DFT results

[DFT (PBEsol)] ThSi2-type YSi2 in I41/amd (remark: without LO-TO splitting): highest zone-center phonon frequency = 443 cm-1
[MACE-MPA-0 (machine-learned potential)] TaNb3As2P2 in No. 8, under biaxial strain of -3.6% in the (001) plane, other dimensions fixed (remark: without LO-TO splitting): highest zone-center phonon frequency = 411 cm-1
[DFT (PBEsol)] LaAlF6 in No. 225 (remark: without LO-TO splitting): highest zone-center phonon frequency = 628 cm-1
[SevenNet-l3i5 (machine-learned potential)] Be4ZnSe5 in No. 119 (remark: without LO-TO splitting): highest zone-center phonon frequency = 570 cm-1